DFT results

PdBiSb(110) surface (P-1), 9.4 Å film by AM05 → work function 3.8 eV
Li2PtSb (F-43m), (110) surface, 18.0 Å film by r2SCAN meta-GGA → work function 4.1 eV
PtPdTe2Se2 (Pm), two-dimensional crystal, 2 layers by r2SCAN+rVV10 (remark: doubtful) → work function 5.5 eV
Si3C(11-20) surface (R3m), 6.6 Å film by DFT (PBE) → work function 4.7 eV
AgCu4Al5 (Cm), (010) surface, 8.2 Å film by DFT (PBEsol) → work function 4.7 eV
Rh3Si2, (0001) film, about 10 Å thick, with Co for the outermost Rh by DFT (PBEsol) → work function 4.6 eV
NbIrGe(010) surface (Pnma), 3.9 Å film by revPBE → work function 4.5 eV
TiMoC(100) surface (I-4m2), 8.5 Å film by DFT-LDA → work function 4.3 eV